Sc4Pt5Ag (P4/mmm)
functional: r2SCAN
remark: metallic, and in good metals electrons carry most of the heat
Pugh ratio (K/G): 2.84
speed of longitudinal sound waves: 4.33 km s⁻¹
shear sound velocity: 2.12 km s⁻¹
mean acoustic wave velocity: 2.38 km s⁻¹
Debye characteristic temperature: 274 K
lower limit of lattice thermal conductivity: 0.71 W m⁻¹ K⁻¹

tetragonal CaAu₂ZnAl (I4̄m2, #119)
functional: r2SCAN
ε″ (interband, 3 eV): 4.5
ε″ (interband, 5 eV): 5.6

monoclinic NaCdZr₂F₁₁ (C2/m, #12)
functional: r2SCAN
calculated bandgap energy: 6.77 eV

monoclinic AgRhS₂ (P2₁/m, #11)
functional: r2SCAN
⟨q_Bader⟩(Ag): 0.31 e
⟨q_Bader⟩(Rh): 0.64 e
⟨q_Bader⟩(S): -0.48 e

orthorhombic Sc₂ZrAs (Cmcm, #63)
functional: r2SCAN
number of 4p electrons per arsenic atom in filled states: 4.1
DOS-weighted average of E − EF over occupied As 4p states: -3.61 eV

tetragonal Na₂CuSnSe₄ (I4̄, #82)
functional: r²SCAN+rVV10 shifted to the HSE06 gap
calculated absorption onset relative to the band gap: 0.56 eV
direct absorption onset at α = 10 μm⁻¹: 1.61 eV
direct absorption coefficient at 589 nm: 2.5 per μm
theoretical maximum power conversion efficiency of a 0.5 μm thick solar cell from direct absorption: 17.0 %

orthorhombic ScTeBr (Pmmn, #59)
functional: r²SCAN+SOC
spin-orbit-induced spin splitting in the valence band: 0.00 meV
valence-band spin-splitting strength αv: 0.00 eV Å
spin splitting ΔCB: 0.00 meV
conduction-band spin-splitting constant α: 0.00 eV Å

RbV2Br8 (P-1)
functional: r²SCAN+U+rVV10
μ_0M_s: 0.090 T
Fermi-level spin polarization: 100 %

rhombohedral Rb₂CdSnCl₆ (R3̄, #148)
functional: r²SCAN+rVV10 shifted to the HSE06 gap
refractive index n (λ → ∞): 1.89
ion-clamped dielectric constant: 3.56
real part of the complex refractive index at 589 nm: 1.97
optical birefringence (λ → ∞): 0.031
Δn(589 nm): 0.034
Abbe value: 13

Mn3Si2Te6 (P-31c)
functional: r²SCAN+rVV10
number of 3d electrons per manganese atom in filled states: 5.4
band center ε_3d − E_VBM of occupied Mn states: -3.33 eV
number of 3p electrons per silicon atom in filled states: 2.5
number of 5s electrons per tellurium atom in filled states: 1.8
band center ε_5s − E_VBM of occupied Te states: -11.31 eV
number of 5p electrons per tellurium atom in filled states: 4.6

CaAg3Zn2 (P63/mmc)
functional: r2SCAN
R at λ = 450 nm: 75 %
R at λ = 550 nm: 80 %
R at λ = 633 nm: 77 %
R at λ = 650 nm: 78 %

La3Y (R-3m)
functional: r2SCAN
total magnetic moment per atom: 0.00 μB per atom

rhombohedral Cr₂Pd₂C (R3̄m, #166)
functional: r2SCAN
abs(CQ) for Pd: 108 MHz
position of the highest-frequency peak in the palladium NQR spectrum: 31.6 MHz
electric field gradient Vzz at C: 0.55 ×10²¹ V/m²
electric field gradient asymmetry η at the carbon nucleus: 0.50

monoclinic Li₃Sc₂TiS₆ (C2/m, #12)
functional: r2SCAN
average titanium spin moment with its induced spin polarisation included: 1 Bohr magnetons

monoclinic TlAg₂RuCl₈ (P2/m, #10)
functional: r²SCAN+rVV10
electric field gradient Vzz at Tl: 20.9 ×10²¹ V/m²
electric field gradient asymmetry η at the thallium nucleus: 0.67
electric field gradient Vzz at Ag: 4.98 ×10²¹ V/m²
electric field gradient asymmetry η at the silver nucleus: 0.72
electric field gradient Vzz at Ru: -15.3 ×10²¹ V/m²
electric field gradient asymmetry η at the ruthenium nucleus: 0.72

orthorhombic Fr₂Pt₃S₄ (Fmmm, #69)
functional: r²SCAN+rVV10
NN Pt–S separation: 2.36 Å
NN Fr–S separation: 3.71 Å